Simulation summary

We ran rev-vdW-DF2 on a two-dimensional structure of NbZrTe4 in C2/m (1L) (remark: doubtful: it includes the strain energy of another functional's geometry) and found that its formation energy per atom is -0.51 eV atom⁻¹.
When YPd7Si2 in I4/mmm is calculated with r2SCAN meta-GGA, the formation energy per atom is -0.78 eV atom⁻¹.
When Ag3MnS4 in I-42m is calculated with DFT-LDA (remark: doubtful: it includes the strain energy of another functional's geometry), the formation energy per atom is -0.21 eV atom⁻¹.
We ran LAK on Sr5Sb4O15 in P-3m1 (remark: doubtful: it includes the strain energy of another functional's geometry) and found that its formation energy per atom is -2.40 eV atom⁻¹.
When Ni7Fe in P-6m2 is calculated with DFT-LDA (remark: doubtful: it includes the strain energy of another functional's geometry), the formation energy per atom is 0.02 eV atom⁻¹.
We ran DFT (PBEsol) on V10Ge7 in P-31m and found that its formation energy per atom is -0.40 eV atom⁻¹.
When Bi2AcLi2K in P-3m1 is calculated with PET-OMat-S (machine-learned potential), the formation energy per atom is -0.66 eV atom⁻¹.
When Ga8Te5S3 in Pm is calculated with rev-vdW-DF2, the formation energy per atom is -0.44 eV atom⁻¹.
When HfMgN2 in R-3m is calculated with GAM (remark: doubtful: it includes the strain energy of another functional's geometry), the formation energy per atom is -0.80 eV atom⁻¹.
We ran PBEsol+D3(BJ) on CaBa3Te3Se in Amm2 (remark: doubtful: it includes the strain energy of another functional's geometry) and found that its formation energy per atom is -1.75 eV atom⁻¹.
We ran SG4 on VMoTa4C6 in C2/m (remark: doubtful: it includes the strain energy of another functional's geometry) and found that its formation energy per atom is -0.51 eV atom⁻¹.
When Ti6Ge2Pt in P-62m is calculated with optB86b-vdW (remark: doubtful: it includes the strain energy of another functional's geometry), the formation energy per atom is -0.63 eV atom⁻¹.